First-principles data

Q: What does DFT (r2SCAN) give for Cu (Fm-3m) (in shear on (001) along [100], other stresses relaxed)?
A: The distance between the Cu-Cu neighbours that the load stretches most (at 11.2% shear strain) is 2.742 Å and the distance between the Cu-Cu neighbours that the load stretches most (at 12.2% shear strain) is 2.773 Å.